{"formula": "Ga3Al2As4Sb", "sg": "#160", "case": "on the lattice of Ga3Al2P4Sb", "xc": "r²SCAN", "remark": "without LO-TO splitting", "top zone-centre optical mode [cm^-1]": 408}